HSE06 hybrid DFT gives a peroxide O-O dimer (self-trapped holes, defect charge +2) in amorphous In-Ga-O (3:1 In:Ga) (residing within a few Å of an O atom with states at the top of the valence band, original first shell: 1 Ga at 1.81 Å, 2 In at 2.08 and 2.09 Å) (remark: a learned potential made the glass; not checked against measurements, and a related check on crystals missed; a single hole may be bound too weakly; one site in one model) a correlation energy U of -0.70 eV. DFT-LDA predicts that a stack of MoSe2, WSe2 and WSe2 (bottom to top) in AbA BaB CbC stacking (stacking order: bottom → top, anions: uppercase, in-plane lattices: strained to match) (remark: not checked against measurements) has a valence band edge E$_{v}$ relative to the vacuum above the top surface of -5.074 eV and a conduction band edge E$_{c}$ relative to the vacuum level on the upper side of -4.068 eV. HSE06 hybrid DFT predicts that Li$_{2}$IrIn (F$\bar{4}$3m) (relaxed using the r2SCAN functional) has a Sharvin conductance per unit area through the (001) plane of 0.678 ×10¹⁵ S/m², a Sharvin conductance per unit area through the (110) plane of 0.648 ×10¹⁵ S/m² and a Sharvin conductance per unit area through the (111) plane of 0.647 ×10¹⁵ S/m². r²SCAN+rVV10 predicts that a Hf atom (in C12H16HfN; bonded to N and 10 C, and to O of the surface) of the adsorbed product of the step O-Hf(MeCp)2(OMe)* + NH3 → O-Hf(MeCp)2(NH2)* + MeOH (earlier: Hf(MeCp)2Me(OMe) binds at O-H and loses Me as CH4) on SiO$_{2}$(101) (α-cristobalite, single SiOH: 4.9 nm⁻²) (adsorbed at an areal density of 0.61/nm²) (remark: the product may have lower forms) has a Hf-N bond distance of 2.11 angstrom, a shortest Hf–C bond length of 2.48 angstrom, a maximum bond distance r$_{max}$(Hf–C) of 2.59 angstrom, a d(Hf–O_surf) of 2.00 angstrom and a vertical distance above the highest heavy atom of the adsorbate-free surface of 2.0 angstrom. harmonic transition-state theory on rev-vdW-DF2 predicts that the reaction CH2CH* + O* → CH2C* + OH* on Rh(111) (remark: this method missed its lab check on barriers) has a common logarithm of the rate constant of the forward reaction in s⁻¹ per site, at 200 °C and unit coverages of 2.5, a common logarithm of the rate constant of the forward reaction in s⁻¹ per site, at 300 °C and unit coverages of 4.4, a common logarithm of the rate constant of the forward reaction in s⁻¹ per site, at 400 °C and unit coverages of 5.8 and a log10 of the reverse reaction rate per site in s⁻¹ at unit coverages and 300 °C of 2.7. r²SCAN+rVV10 predicts that P21/c-phase ZrO$_{2}$ doped with silicon (3.12% of cations) and containing uncompensated oxygen vacancies (3.12% of oxygen sites) (fully relaxed, single Zr$_{31}$SiO$_{62}$ SQS) (remark: not checked against measurements) has a Hill-averaged bulk modulus of 159 GPa and an isotropic aggregate shear modulus, (G$_{V}$ + G$_{R}$)/2 of 84 GPa. DFT (PBEsol) predicts that $\mathrm{Cr_{i}}$ in HfO$_{2}$ (Pca2$_{1}$) (most stable configuration on the diffusion path) (remark: not checked against measurements) has a V$_{rel}$ (q = +3, E$_{F}$ = VBM) of 16.8 Å³ and a charge-state +3 relaxation volume, Fermi level pinned to the conduction band edge of 22.3 Å³. r2SCAN meta-GGA gives Ti-doped tetragonal Hf$_{0.5}$Zr$_{0.5}$O$_{2}$ (P42/nmc) with 12.5% of the cation sites substituted (coherent with the (001) plane of the polar phase at 0% biaxial strain, in its own most stable orientation, one SQS supercell (Hf$_{14}$Zr$_{14}$Ti$_{4}$O$_{64}$)) (remark: not checked against measurements; the tetragonal cell is distorted, and is tetragonal only on average) a smallest pseudocubic lattice constant of 5.009 angstrom, an intermediate-length cell edge in the pseudocubic setting of 5.072 angstrom and a longest edge of the pseudocubic cell of 5.266 angstrom.